Calculated properties

Formula & Method & Remark & log10 of the backward rate constant in site⁻¹ s⁻¹ at 300 °C and unit coverages \\
\hline
breakup of surface-bound Ti(CH$_{3}$CH(CH$_{2}$)CH$_{3}$)(CH$_{3}$)Cl$_{2}$ into Ti(CH$_{3}$)Cl$_{2}$ and CH$_{3}$CH(CH$_{2}$)CH$_{3}$ adsorbates on aluminum-terminated gamma-TiAl(110) & harmonic transition-state theory on RPBE//rev-vdW-DF2 & may include the slab's own magnetism; the saddle has no imaginary mode on a rigid slab & 6.8 \\
ligand-dissociation step Ru(cyclo[C(CHCH$_{3}$)CHCHCHCHCH])(CH$_{2}$CHCHCH$_{2}$)* ⟶ Ru(CH$_{2}$CHCHCH$_{2}$)* + cyclo[C(CHCH$_{3}$)CHCHCHCHCH]* at the Ru(10$\bar{1}$1) surface & harmonic transition-state theory on optB88-vdW//rev-vdW-DF2 & the same calculation in rev-vdW-DF2 missed its lab check on barriers; no saddle, and the path may rise further & 7.8 \\